With SOGGA11, we obtain for Zr3TiC2In2 [P3m1, #156] a formation energy of -0.89 eV per atom.
With GGA-PBEsol, we obtain for UCuGa [P63/mmc] a density of states within about 0.2 eV of the Fermi level of 1.320 states/eV per atom, a spin polarisation near the Fermi level of 45.51 % and a largest spin moment on one atom of 1.950 μB.
With MACE-MPA-0 (machine-learned potential), we obtain for KFeAlH6 [P312, #149] a bulk modulus of 54 GPa.
Calculations on Mg4AgAl3 [P4/mmm, #123] with AM05 yield a density of states within about 0.2 eV of the Fermi level of 0.368 states/eV per atom.